Simulation summary

HfAu5(100) in Cmmm, t_film = 13.0 Å; r2SCAN meta-GGA (remark: doubtful); mean density of states in a window of roughly ±0.2 eV centred on EF 0.432 states/eV per atom
barium bismuth oxyborate (BaBiBO4) in C2/m, (110)-oriented surface, t_film = 9.5 Å; TM; ionization potential 5.2 eV
LaBS3(100) in P21/m, t_film = 15.1 Å; LAK; ionization potential 5.9 eV
Y2MnFe3Ge4 in C222; SevenNet-0 (machine-learned potential); V/N 17 Å³/atom
ScZrFeSiGe in Cm; MACE-MPA-0 (machine-learned potential); K0 124 GPa
TlMo2O2Cl7 in Pmmn, neutral Cl vacancy (site 1 of 3), 24-atom cell, from the pure elements; r2SCAN+rVV10; energy of formation 2.6 eV
Hg2CuTi-type Mn2CoGe, Sb atom occupying a Ge lattice site (SbGe), sublattice concentration 1/8; GGA-PBEsol (remark: doubtful); a 5.682 Å; mean dopant–neighbour distance over the 8 closest atoms 2.528 Å; relative change in volume per atom 1.822 %
Zr2RuPd in P4/mmm, Co atom occupying a Ru lattice site (CoRu), sublattice concentration 1/8; GGA-PBEsol; mean density of states in a window of roughly ±0.4 eV centred on EF 0.873 states/eV per atom; electron spin polarization in an energy window around EF 0.03 %; total spin moment ms of the cell 0.734 μB; largest on-site spin moment 0.910 μB
Ti2Ta2Ru3Cu in R3m, Ni substituting for Cu, 1 in 4; HSE06 hybrid DFT; energy of substitution -0.7 eV
Fe7Ni in R-3m, neutral Fe vacancy (site 2 of 4), 32-atom cell; PBEsol+DMFT; largest local d moment surviving at long times in the paramagnet 2.341 μB; largest instantaneous d-electron local moment 2.652 μB
MgTaRu2 in Fm-3m, neutral Mg-on-Ru antisite defect (MgRu), 32-atom host supercell; r2SCAN meta-GGA; average displacement of first-nearest-neighbor atoms away from the defect site 0.073 Å; maximum host-atom displacement 0.109 Å
CaZnTa2N2O4 in I-42m; HSE06 hybrid DFT; calculated VBM–CBM gap 2.2 eV
Mg4SnGeO8 in Cm; WC (remark: doubtful: it includes the strain energy of another functional's geometry); E_mix (ref. Mg2GeO4 and Mg2SnO4, both Cmc21) 8.920 meV/atom
PtNi3O6 in R3, Pd atom occupying a Ni lattice site (PdNi) (site 3 of 3), sublattice concentration 1/12; AK13; total spin moment ms of the cell 0.002 μB; largest on-site spin moment 1.609 μB
Ag6InGa8 in R-3, neutral Ag-on-Ga antisite defect (AgGa) (9-fold site), 30-atom supercell, referenced to the pure elements; GGA-PBEsol; energy of formation 0.1 eV
Ti2Fe3As2 in R3m, Y atom occupying a Ti lattice site (YTi) (13-fold site), 12.5% Y substitution; r2SCAN meta-GGA; a 4.047 Å; cell length c 19.60 Å; mean dopant–neighbour distance over the 13 closest atoms 2.757 Å; relative change in volume per atom 2.982 %